Computed values

Formula, Symmetry, Case, Functional, Remark, Result
clean (111) surface of iridium, -, "surface Ir atom (bonded to 9 Ir, and to Zn of the adsorbate; level with the adsorbate-free surface's top heavy atom; one of 3 alike) beside the adsorbed product of the step ZnEt* → Zn* + Et* (earlier: ZnEt2 dissociates at its bond to Et), at a coverage of 0.98/nm²", PBEsol ΔSCF on r2SCAN+rVV10 geometries, "its lab check passed, but had no case like this; the product may have lower forms", binding energy Eb of the iridium 4f7/2 level with respect to the Fermi energy after calibration to one experimental line 60.32 eV; Ir 4f7/2 binding energy shift relative to the substrate peak -0.49 eV
oxygen vacancy with incorporated nitrogen near the interface between amorphous HfO2 and the amorphous InGaZn4O7 beneath it, -, 1.8 Å into the a-InGaZn4O7 from interface 1, HSE06, one site in one model; a metastable level; the glass itself may hold the carrier; includes a wider rearrangement of the stack; this method missed its lab check, (+3/+2) charge transition level above the a-InGaZn4O7 VBM 2.40 eV
RuSi, Pm-3m, -, PBEsol on rescaled r2SCAN geometries, not checked against measurements, bulk ballistic G/A along [001] (T = 300 K) 0.455 ×10¹⁵ S/m²
zinc blende AlSb, -, Co at an interstitial site (Co_i), DD-RSH-CAM, "a lower state may be missing; spin-orbit coupling matters here, and is left out; less sure for a partly filled d or f shell; this method missed its lab check", transition level ε(+1/0) measured from the VBM 1.36 eV; donor ionization energy (+1/0) 0.43 eV
free-standing (011) slab of polar orthorhombic (Pca21) HfO2 with 8 cation layers, -, "P ∥ c, 4 H2O(ads) per face, 37 Å² cell", r2SCAN+rVV10, "this method missed its lab check; includes the effect of the field from its faces' net charge; rough, as the bare film leaves this phase", adsorption energy per H2O relative to the bare film (negative if favorable) -1.212 eV
oxidative attack of HO2⁻ on the Si–Si bond of the SiH2F–SiH3 cluster model of Si in water, -, "with 3 extra water molecules treated explicitly, 1 mol L⁻¹ etchant, oxidation via a multistep mechanism", DLPNO-CCSD(T)/CBS//B3LYP-D4 plus ωB97M-V/SMD solvation, this method missed its lab check, "ΔGRC relative to isolated reactants (T = 25 °C) 32.0 kJ mol⁻¹; relative Gibbs energy of intermediate 1 (adduct, 25 °C, separated reactants = 0) 16.4 kJ mol⁻¹; Gibbs energy of the second transition state relative to the separated reactants (Si-O forms and Si-O breaks, 25 °C) 20.5 kJ/mol; free energy of intermediate 2 (an adduct) with respect to the isolated reactants at 25 °C -28.2 kJ mol⁻¹; Gibbs energy of the third transition state relative to the separated reactants (Si-O forms, Si-Si breaks and O-O breaks, 25 °C) -9.2 kJ/mol; relative free energy of the product complex (PC) at 25 °C, with the sum of the isolated reactants set to zero -567.7 kJ mol⁻¹"
CH3COOH(aq) + SiF3(NHSiH3)(aq) → SiF3(OC(O)(CH3))(aq) + SiH3(NH2)(aq), -, "pure water as a continuum only, non-dissociated solutes at 1 mol/L", LC-ωPBE-D3(BJ)/SMD//B3LYP-D4, checked against only a few measurements, Gibbs free energy of reaction at 25 °C 15.4 kJ mol⁻¹
"freestanding HfO2 membrane with (101) faces and 6 cation layers, derived from the tetragonal P42/nmc polymorph", -, "indexed on a 3.6 × 3.6 × 5.2 Å cell, bare, doped with 1 Zr for Hf per 45 Å² cell, dopants in the outermost cation layer", r2SCAN+rVV10, not checked against measurements; the doped film is only metastable; the k-mesh can miss a band edge, ionization energy of the surface near the dopants 7.13 eV; ionisation energy of the far face 7.16 eV; electron affinity Eea of the film face nearer the dopant atoms 2.62 eV; electron affinity Eea of the film face away from the dopants 2.65 eV; computed band gap (counting any surface states) 4.51 eV
substitutional defect Ni_Se in an unsupported 2H-MoSe2 sheet one monolayer thick, -, -, HSE06, "the spin is unsure; such sites, shapes and spins missed their lab check", overall spin moment when the charge is -1 3 Bohr magnetons
substitutional nitrogen impurity (N_O) in amorphous InGaZnO4, -, "O site with initial bond lengths O–In = 2.06, 2.21, 2.24 Å and O–Zn = 2.16 Å", HSE06, "a learned potential made the glass; not checked against measurements, and a related check on crystals missed; a single hole may be bound too weakly; one site in one model", donor ionization energy (+1/0) 1.58 eV; transition level ε(+1/0) measured from the VBM 0.99 eV
polar orthorhombic (Pca21) HfO2 with In on 6.25% of the cation sites and compensating vacancies on 1.56% of the O sites, -, "(111) film at +2% biaxial strain, one quasi-random Hf30In2O63 cell, single domain, axis 1 the long one and 3 along the polarization as counted from fluorite", LDA, not checked against measurements, C44 84 GPa; C55 74 GPa; C66 111 GPa
gaseous AgBr, -, name: silver monobromide, r2SCAN-D4//ωB97X-D3(BJ), not checked against measurements, vertical EA 1.59 eV; adiabatic electron affinity EA_ad 1.68 eV; first VDE of the corresponding monoanion 1.79 eV
inward diffusion of F at the Al(111) surface, -, "2.0 F atoms/nm², from its most stable site on the surface to that up to 2.15 Å deep", r2SCAN+rVV10 on rescaled rev-vdW-DF2 geometries, "not checked against measurements; has an imaginary mode, so a lower structure may lie near", overall activation energy (no ZPE) 2.06 eV
3C-SiC, -, "Cu dopant on a C site (Cu_C), charge state +3, off-site Cu (interstitial–vacancy-like), free-carrier scattering neglected, defect concentration 1×10²⁰ cm⁻³", r2SCAN + T-matrix and Boltzmann transport, this method missed its lab check on dopants that give free carriers; may not be converged in the phonon mesh, LTC at 300 K with the defect modelled solely by its mass difference ΔM 256 W/(m·K)
aqueous-phase conversion of [MoO3F(H2O)2]⁻ to [MoO3F(OH)(H2O)]²⁻ with release of H⁺, -, -, ωB97M-V/SMD//B3LYP-D4 with 12 explicit outer waters, this method missed its lab check; the method's mean absolute error on like measurements is 1.6 log units, "pKa value at 25 °C 8.7; standard free energy of reaction (ΔG°_r, 25 °C) 49.9 kJ mol⁻¹"
the gas-phase reaction BH2(CF3) → BH(CF3) + H, -, -, a collision-limit estimate on r2SCAN-D4//PBE0-D3(BJ), not checked against measurements, upper limit of log10 k∞ (k∞ in s⁻¹) at 200 °C -30.3; upper limit of log10 k∞ (k∞ in s⁻¹) at 300 °C -22.1; upper limit of log10 k∞ (k∞ in s⁻¹) at 400 °C -16.3
atomic O on the Al/Sc-terminated Al3Sc(111) surface, -, "1.1 O atoms/nm², most stable site", rev-vdW-DF2, -, "lowest of the three O normal-mode frequencies in a rigid host 379 cm^-1; intermediate frequency among the three frozen-host vibrational modes of the oxygen atom 414 cm^-1; O vib. freq. (fixed host, max. of 3 modes) 470 cm^-1"
amorphous gallium zinc oxide with an atomic Ga:Zn ratio of 1:2, -, "Zn atom (neighbours O at 1.93, 1.99 and 2.01 Å; nearest metal Zn at 2.69 Å; 2.11 Å from the defect) at an O vacancy holding one H (charge 0; as H on metal; the missing O was bonded to 1 Ga and 2 Zn; nearest metals Ga at 1.8 Å, Zn at 1.9 Å, Zn at 2.1 Å, Zn at 3.0 Å and Ga at 3.4 Å)", LAK on r2SCAN geometries, not checked against measurements; a learned potential made the glass; the isotropic part lacks core polarization; this form is never the stable one in HSE06, ⁶⁷Zn Fermi contact coupling constant 94.0 MHz; ⁶⁷Zn hyperfine coupling Axx (smallest-magnitude principal value) 82.0 MHz; principal ⁶⁷Zn hyperfine coupling constant of intermediate magnitude 87.0 MHz; principal ⁶⁷Zn hyperfine coupling constant of largest magnitude 114 MHz
two-atom system of uncharged Sr and Bi in free space, -, "state: lowest found, energy reference: free atoms", scalar-relativistic ωB97M-V, not checked against measurements, interaction energy at a separation of 0.35 Å 10674.2 eV; interaction energy at a separation of 0.4 Å 7368.5 eV; interaction energy at a separation of 0.45 Å 5173.4 eV; interaction energy at a separation of 0.5 Å 3705.7 eV; interaction energy at a separation of 0.6 Å 2047.2 eV; interaction energy at a separation of 0.7 Å 1212.5 eV
Ta_Li defect at the (11-20) 180° domain wall in R3c LiTaO3, -, "Y wall, defect charge +4, fractional position (0.25, 0.25, 0.25) in the non-polar parent's rhombohedral cell, areal density one defect per 81 Å²", r2SCAN on r2SCAN+rVV10 geometries, not checked against measurements, "domain-wall motion barrier without the defect, for the same wall area 0.116 eV"
first transition state for Ge–Si bond cleavage in Ge(OH)3-SiH3 (SiGe cluster model) by HF in water, -, "3 further explicit waters, etchant at 1 mol/L, associative path; at this point: Ge-F forms and 2 H transfers", ωB97M-V/SMD//B3LYP-D4, -, Ge-Si WBO (bond to leaving group) 0.91; IAO partial charge of the central Ge 1.32 e; leaving Si atom charge (IAO) 0.44 e; bond order (Wiberg) of the nascent Ge–F bond 0.14
α-cristobalite SiO2(101) with a single-silanol density of 4.9 nm⁻², -, "band of the antisymmetric Ru-C stretch of CH bonded to two C and Ru (mixed with the skeletal bend at CH bonded to two C and Ru; one mode per cell) at the reacting site after the step O-H* + Ru(EtCp)(dmpd) → O-Ru(EtCp)* + Hdmpd (dmpd = 2,4-dimethylpentadienyl), computational cell 1.6 nm² in area", PBEsol, such values missed their lab check in r2SCAN+rVV10; the product may have lower forms, ν̃_harm 491 cm^-1
otherwise H-covered Si(110), -, "band of the bend of SiH bonded to three Si (4 modes per cell) at the reacting site after the step SiH2Cl2(g) → SiH2Cl* + Cl* (at two bonded surface atoms (bare Si and bare Si)), 1.3 nm² cell", PBEsol, not checked against measurements; the product may have lower forms, out-of-plane IR intensity per cell 1.5 km/mol
As in place of one Si atom 4.2 Å below the Si-terminated TaSi2(10-12) surface, -, -, rev-vdW-DF2, this method missed its lab check on pure metals, "reaction energy of As-for-Si substitution by AsH3 gas, with 3/2 H2(g) and solid Si as by-products -0.36 eV"
"amorphous SiOCN (hydrogen content 11 at.%, cell composition Si40O40N18C10H14)", -, "reaction Si-C + H2O → Si-OH + H-C of one molecule with one Si-C bond, attack on one representative Si center with 2 O, 1 N and 1 C neighbors, breaking its 1.86 Å bond to C with 2 H and 2 Si neighbors at 109°, 110° and 112° to that bond", r2SCAN+rVV10, the glass is a bond-switching model, zero-point energy correction to the pre-reaction complex energy (relative to the free gas and the empty glass) 0.09 eV; ZPE correction to the TS energy (relative to the gas-phase molecule and the empty glass) -0.03 eV; change in zero-point energy on reaction (from the free molecule and the empty glass) 0.15 eV
AlN, P63mc, "ordered B-for-Al substitution (1 per 2 Al sites), wurtzite, charge-neutral AlBN2 supercell, space group P3m1, B occupying entire (0001) planes, uniaxial tension along [0001], other stress components relaxed", r2SCAN, -, smallest aluminum–nitrogen separation at maximum stress between atoms that were neighbours at zero strain 1.81 Å; d_max(Al–N) at peak stress over pairs that are neighbors at zero strain 2.28 Å; smallest boron–nitrogen separation at maximum stress between atoms that were neighbours at zero strain 1.71 Å; d_max(B–N) at peak stress over pairs that are neighbors at zero strain 1.73 Å
clean GaSb (110) facet, -, "reaction N (adatom) + Sb (top layer) → N (top layer) + Sb (adatom) (an adatom's exchange into the top layer), slab model with a 1.58 nm² lateral cell", transition-state theory on rev-vdW-DF2//r2SCAN+rVV10, not checked against measurements; other bonds change too, "log₁₀ of the first-order rate constant for barrier crossing at 400 °C, in s⁻¹ 9.4; log₁₀ of the first-order rate constant for barrier crossing at 550 °C, in s⁻¹ 9.9; log₁₀ of the first-order rate constant for barrier crossing at 700 °C, in s⁻¹ 10.3"
ligand-exchange equilibrium [Hf(OH)4(H2O)2] + CH2O2 ⇌ [Hf(CHO2)(OH)3(H2O)2] + H2O in water, -, "ligand, in any protonation state: formate", PBE0-D3(BJ)/SMD//B3LYP-D4 with 12 explicit outer waters, "not checked against measurements, and ωB97M-V/SMD's mean absolute error on binding constants is 1.8 log units", base-10 logarithm of the equilibrium constant at 25 °C 5.7
"Be and Ti co-doped wurtzite AlN (25% and 25% of cation sites, respectively)", -, "zero external stress, random alloy modelled by one Al24Be12Ti12N48 SQS", HSE06, functionals disagree widely, "ε11^S (static, ⊥ c) 11.26; static k value along c at fixed strain 19.02"
SiHI3 adsorbed on Si-terminated NbSi2(10-12), -, -, optB88-vdW//rev-vdW-DF2, "the same calculation in rev-vdW-DF2 missed its lab check on binding energies; an adsorbate has partly split; some starts fell apart, so it may be short-lived", "adsorption Gibbs free energy ΔG_ads(T, p) at T = 200 °C and p = 10 Pa, harmonic approximation -0.26 eV; adsorption Gibbs free energy ΔG_ads(T, p) at T = 300 °C and p = 10 Pa, harmonic approximation 0.01 eV; adsorption Gibbs free energy ΔG_ads(T, p) at T = 400 °C and p = 10 Pa, harmonic approximation 0.27 eV"
an isolated pair of neutral Sr and Nb atoms, -, "lowest electronic state found, classical scattering by the repulsive part of the potential, Sr striking Nb at rest, by laboratory energy", scalar-relativistic r2SCAN, not checked against measurements, nuclear stopping power per unit atomic number density at 194 eV 476 eV Å²; nuclear stopping power per unit atomic number density at 583 eV 901 eV Å²; nuclear stopping power per unit atomic number density at 1943 eV 1610 eV Å²; nuclear stopping power per unit atomic number density at 5829 eV 2500 eV Å²
bare molybdenum(110), -, "reaction MoOCl4 → MoCl4* + O* at a full inhibitor layer of butylphosphonic acid (bound by BuPO3H2 → PC4H10O3* + ½ H2; 5.9 per nm²), at a gas pressure of 10 Pa, in a 1.54 nm² simulation cell", transition-state theory on optB88-vdW//r2SCAN+rVV10, "not checked against measurements; each molecule is taken to wait as the bound ion; from a constrained structure, not a true saddle; its electronic state is in doubt; other bonds change too; the adsorbed precursor is ionized, so this holds only at about one per cell; the final products' energy is unknown; the inhibitors move aside, over an unknown barrier; the top may be a constrained point on the way into the layer; with estimated vibrations", "log10(net TOF / s⁻¹) at 250 °C, without competing reactions -73.8; log10(net TOF / s⁻¹) at 400 °C, without competing reactions -54.8; log10(net TOF / s⁻¹) at 550 °C, without competing reactions -44.6"